Calculations on the ligand transfer F* + CCl4 → Cl* + CFCl3, which hands Cl to the added Al atom (originally bonded to 5 F) on alpha-AlF3 (01-12) slab with one surplus AlF3 formula unit on the surface (cell area 1.92 nm²) with r2SCAN+rVV10 yield a TS Bader partial charge on the reacting Al atom of 2.62 e, a TS Bader partial charge on the reacting F atom of -0.86 e, a TS Bader partial charge on the reacting C atom of 0.50 e and a TS Bader partial charge on the reacting Cl atom of -0.48 e.
Calculations on the reaction O-AlMe(OiPr)* + H2O → O-Al(OH)(OiPr)* + CH4 (co-reactant's ligand exchange; following O-H* + AlMe2(OiPr) → O-AlMe(OiPr)* + CH4; the grafted Al is bonded to one O and one OH of the surface) on hydroxylated monoclinic HfO2(-111) with 2.3 terminal and 2.3 bridging OH/nm² (surface supercell of 1.31 nm²) with r2SCAN+rVV10 yield a QTAIM (Bader) charge of the reacting Al atom at the transition state of 2.57 e, a QTAIM (Bader) charge of the reacting C atom at the transition state of -0.60 e, a QTAIM (Bader) charge of the reacting O atom at the transition state of -1.37 e and a QTAIM (Bader) charge of the reacting H atom at the transition state of 0.46 e.